DFT results

crystal; symmetry; system; method; remark; result; expt.
TiHf2S2Se4; P-1; -; rVV10; doubtful: the gap is so narrow that the bands may be crossed or inverted; calculated band gap E_g 0.11 eV; -
A15 PtNb3; Pm-3n; Li incorporated on the Nb sublattice, 1 out of 24; rMS-RPBEl; -; D(E) averaged from about 0.4 eV below to about 0.4 eV above E_F 0.936 states/eV per atom; -
Be2BaN2; I4/mcm; neutral native Be interstitial, 30-atom supercell; r²SCAN; -; maximum displacement of a host atom from its unrelaxed position 0.230 Å; -
CuNi2Mo (110) surface; P4/mmm; 7.3 Å thin film; LDA; -; work function 4.87 eV; -
Nb2Ru3In; P4/mmm; (110) surface, 4.5 Å film; r²SCAN; -; D(E) averaged from about 0.2 eV below to about 0.2 eV above E_F 0.807 states/eV per atom; -
GaRh3 (111) surface; Pm-3m; 10.9 Å thin film; r²SCAN+SOC; -; D(E) averaged from about 0.2 eV below to about 0.2 eV above E_F 1.188 states/eV per atom; -
Zn4Cu2Y3; C2/m; -; GGA-PBEsol; -; calculated band gap E_g 0.00 eV; -
Ti2ZrHf2S10; P3m1; -; HSE06; -; "calculated widest DOS gap near the Fermi level E_F 1.063 eV; calculated energy gap between occupied and unoccupied states 1.063 eV"; -
AlGaPt2Sr2 (110) surface; Ibam; 11.4 Å thin film; GGA-PBEsol; -; surface energy σ 0.92 J m⁻²; -
wurtzite InSb; -; -; HSE06; -; "calculated widest DOS gap near the Fermi level E_F 0.394 eV; calculated energy gap between occupied and unoccupied states 0.394 eV"; InSb (ZnS type, F-43m): band gap 0.17 eV (298 K)
AlPt9Ta2; P4/mmm; Nb incorporated on the Ta sublattice, 1 out of 4; OFR2; -; D(E) averaged from about 0.4 eV below to about 0.4 eV above E_F 0.649 states/eV per atom; -
Co2ScC; P6222; neutral Co vacancy, 36-atom supercell; r²SCAN; -; D(E) averaged from about 0.4 eV below to about 0.4 eV above E_F 0.731 states/eV per atom; -